Calculated properties

## AgCuBr6 [P312]
DFT-HSE06 results
lowest optical phonon at the zone centre (negative if imaginary): -66.74 cm⁻¹

## NiAgTe [P4/nmm]
MACE-MPA-0 (machine-learned potential) results
lowest optical phonon at the zone centre (negative if imaginary): 41.12 cm⁻¹

## SrMnCoP2 [I-4m2], on the lattice of SrMnIrP2
DFT-HSE06 results
lowest optical phonon at the zone centre (negative if imaginary): 97.62 cm⁻¹

## Ti4MoRu3 [P4/mmm]
DFT-PBEsol results
lowest optical phonon at the zone centre (negative if imaginary): 79.40 cm⁻¹

## WSSe [P-6m2], +1.2% shear strain between [1-100] and [0001]
HSE06+D3 results
lowest optical phonon at the zone centre (negative if imaginary): 21.10 cm⁻¹

## ordered Ga0.4Al0.6N [I4/mmm], +2.4% shear strain between [110] and [001]
DFT-PBEsol results
lowest optical phonon at the zone centre (negative if imaginary): 136.4 cm⁻¹
mean lattice thermal conductivity at 300 K: 22.18 W/(m K)
lattice thermal conductivity across the c axis at 300 K: 24.35 W/(m K)
mean lattice thermal conductivity at 300 K with a single isotope of each element: 22.29 W/(m K)

## SrAg2Se2 [P-3m1]
N12 results
lowest optical phonon at the zone centre (negative if imaginary): 52.59 cm⁻¹

## ZrTiNb2N4 [Pmm2]
DFT-PBEsol results
lowest optical phonon at the zone centre (negative if imaginary): 180.9 cm⁻¹
electron-phonon coupling constant λ: 0.392
electrons' mean free path at 300 K: 6.729 nm

## Nb4Co3Ir [I4/mmm], -4.5% uniaxial strain along [110], other dimensions held
DFT-r2SCAN results
lowest optical phonon at the zone centre (negative if imaginary): 55.81 cm⁻¹

## ZrSn2SSe5 [P3m1], on the lattice of TiSn2SSe5
r2SCAN+rVV10 results
lowest optical phonon at the zone centre (negative if imaginary): 21.54 cm⁻¹

## ordered Ga0.25Al0.75N [P-43m]
DFT-PBEsol results
lowest optical phonon at the zone centre (negative if imaginary): 242.7 cm⁻¹
mean lattice thermal conductivity at 300 K: 117.4 W/(m K)
mean lattice thermal conductivity at 300 K with a single isotope of each element: 123.3 W/(m K)

## Sr2TeF2 [I4/mmm]
DFT-PBEsol results
lowest optical phonon at the zone centre (negative if imaginary): 84.22 cm⁻¹
mean lattice thermal conductivity at 300 K: 3.941 W/(m K)
lattice thermal conductivity across the c axis at 300 K: 4.491 W/(m K)
mean lattice thermal conductivity at 300 K with a single isotope of each element: 3.989 W/(m K)